First-principles data

Task: estimate the PBEsol result for Cd substituting for Ga in Au2GaSn2 (space group Cmc21) (1 in 6).
Answer: energy of substitution 0.42 eV

Task: estimate the rVV10 result for substitutional Ta on the vanadium site (Ta_V) (6-fold site) in trigonal Mo2V2STe7 (space group P3m1) (1 of 6 replaced).
Answer: energy of substitution 0.07 eV